GaAl2AsSb2 (P3m1, no. 156) (biaxial ε∥ = -1.5%, (0001) plane) was studied in DFT-PBE, where its elastic strain energy equals 4.913 meV per atom and its mean in-plane stress (negative in compression) equals -1.882 GPa.
Within DFT-PBEsol, MgAl3 (Cmmm, no. 65) (biaxial ε∥ = -3%, (001) plane) (remark: doubtful) is found to have an elastic strain energy of 13.65 meV per atom.
Within DFT-PBEsol, LiVF3 (R-3, no. 148) (biaxial ε∥ = -4.5%, (0001) plane) (remark: doubtful) is found to have an elastic strain energy of 12.77 meV per atom.
ScZnAlO4 (R3m, no. 160) (biaxial ε∥ = -3%, (0001) plane) was studied in DFT-PBEsol, where its elastic strain energy equals 20.64 meV per atom and its mean in-plane stress (negative in compression) equals -10.80 GPa.
Within CHGNet 0.3.0 (machine-learned potential), HfZr2N3 (P-3m1, no. 164) (+2.25% [0001] uniaxial strain, lateral dimensions fixed) is found to have an elastic strain energy of 5.187 meV per atom and a longitudinal stress in uniaxial tension (+) or compression (−) of 6.070 GPa.
Sc2GeSiO7 (Cm, no. 8) (+1.5% [010]/[001] shear strain) was studied in PET-MAD-S 1.6 (machine-learned potential), where its elastic strain energy equals 0.689 meV per atom and its stress in shear equals 1.209 GPa.
Within DFT-PBE, chalcopyrite copper aluminum ditelluride (uniaxial strain ε = +1.2% along [110]) is found to have an elastic strain energy of 0.781 meV per atom and a longitudinal stress in uniaxial tension (+) or compression (−) of 0.766 GPa.
Within DFT-PBEsol, Cu6SnMoS8 (Pm) (-1% biaxial strain in the (001) plane) is found to have an elastic strain energy of 1.494 meV per atom and a mean in-plane stress (negative in compression) of -1.208 GPa.